When the asymmetric 26.5° grain boundary (7 -12 4)/(-13 -6 2) (Σ19) in L12 Al3Sc is calculated with r2SCAN (remark: a lower structure may exist; may depend on the cell's size), the maximum interstitial hole radius, hole centre to nearest atom centre is 2.31 Å.